DFT results

1. KTiTe2(121) surface (space group P2/c): DFT (r2SCAN) surface energy 0.18 J/m²
2. KWO3(210) surface (space group Pm-3m): DFT (r2SCAN) surface energy 1.34 J/m²
3. luzonite-type Ga3AlAs4(100) surface: DFT (r2SCAN) surface energy 0.96 J/m²
4. MoFe2B4(150) surface (space group Immm): DFT (r2SCAN) surface energy 2.26 J/m²
5. TaTcO4(100) surface (space group I4_1md): DFT (r2SCAN) surface energy 1.31 J/m²
6. Si(CN2)2(110) surface (space group Pn-3m): r2SCAN+rVV10 surface energy 0.99 J/m²
7. Li4SbN3(010) surface (space group Ibca): DFT (r2SCAN) (remark: may be polar) surface energy 1.58 J/m²
8. Na2SrSnSe4(310) surface (space group I-42m): r2SCAN+rVV10 (remark: may be polar) surface energy 0.53 J/m²
9. CdZn2S3 (space group Cc), (010) surface: DFT (r2SCAN) surface energy 0.50 J/m²
10. Y3FeNi(20-3) surface (space group C2/m): DFT (r2SCAN) surface energy 0.92 J/m²
11. Re3Al(110) surface (space group Pm-3n): DFT (PBEsol) surface energy 2.46 J/m²
12. Co7B(111) surface (space group Im-3m): DFT (r2SCAN) (remark: perhaps lowered by a distortion) surface energy 2.11 J/m²
13. La2MoO6(102) surface (space group I-42m): DFT (r2SCAN) surface energy 0.66 J/m²
14. Mn2Co2Si(01-18) surface (space group R-3m): DFT (r2SCAN) surface energy 2.22 J/m²
15. ZnInSbTe(0001) surface (space group P3m1): DFT (r2SCAN) surface energy 0.16 J/m²
16. LaCr2Th2N6(105) surface (space group I4/mmm): DFT (PBEsol) surface energy 1.58 J/m²